{"formula": "wurtzite ZnO(0001) film sandwiched between Ta-terminated TaC(111) electrodes under short-circuit conditions", "case": "8 cation planes thick, rock-salt TaC strained to fit the film, single domain, planes counted from the interface that the polarization points away from", "xc": "r2SCAN+rVV10", "remark": "not checked against measurements; an interface reacted", "mean cation Bader charge in cation plane 1 [e]": 1.25, "mean cation Bader charge in cation plane 2 [e]": 1.25, "mean cation Bader charge in cation plane 3 [e]": 1.26, "mean cation Bader charge in cation plane 4 [e]": 1.26, "mean cation Bader charge in cation plane 5 [e]": 1.26, "mean cation Bader charge in cation plane 6 [e]": 1.27}
{"formula": "short-circuited Mo(110)/Hf₀.₅Zr₀.₅O₂(001)/Mo(110) capacitor with a polar Pca2_1 film", "case": "8 cation planes thick, ordered alloy, bcc Mo strained to fit the film, abrupt single-domain model, polarization counted from cubic fluorite, with Sr in place of all the outermost cations and 1 O removed for each outermost cation at its top interface, polarized away from the top interface, planes counted from the interface that the polarization points away from", "xc": "r2SCAN+rVV10", "remark": "not checked against measurements", "mean cation Bader charge in cation plane 1 [e]": 1.52, "mean cation Bader charge in cation plane 2 [e]": 2.60, "mean cation Bader charge in cation plane 3 [e]": 2.67, "mean cation Bader charge in cation plane 4 [e]": 2.67, "mean cation Bader charge in cation plane 5 [e]": 2.67, "mean cation Bader charge in cation plane 6 [e]": 2.67}
{"formula": "short-circuited Ru(0001)/HfO₂(111)/Ru(0001) capacitor with a polar Pca2_1 film", "case": "6 cation planes thick, hcp Ru strained to fit the film, abrupt single-domain model, polarization counted from cubic fluorite, with 1/2 O removed for each outermost cation at its top interface, polarized away from the top interface, planes counted from the interface that the polarization points away from", "xc": "r2SCAN+rVV10", "remark": "not checked against measurements", "mean cation Bader charge in cation plane 1 [e]": 2.39, "mean cation Bader charge in cation plane 2 [e]": 2.66, "mean cation Bader charge in cation plane 3 [e]": 2.66, "mean cation Bader charge in cation plane 4 [e]": 2.66, "mean cation Bader charge in cation plane 5 [e]": 2.66, "mean cation Bader charge in cation plane 6 [e]": 2.51}
{"formula": "short-circuited TiN(111)/Pca2_1-ZrO₂(001)/TiN(111) heterostructure with each electrode terminated by its Ti plane", "case": "8 cation planes thick, rock-salt TiN strained to fit the film, abrupt single-domain model, polarization counted from cubic fluorite, with 1/2 O removed and 1/2 N added for each outermost cation at its top interface, polarized away from the top interface, planes counted from the interface that the polarization points away from", "xc": "r2SCAN+rVV10", "remark": "not checked against measurements", "mean cation Bader charge in cation plane 1 [e]": 2.28, "mean cation Bader charge in cation plane 2 [e]": 2.68, "mean cation Bader charge in cation plane 3 [e]": 2.68, "mean cation Bader charge in cation plane 4 [e]": 2.68, "mean cation Bader charge in cation plane 5 [e]": 2.68, "mean cation Bader charge in cation plane 6 [e]": 2.67}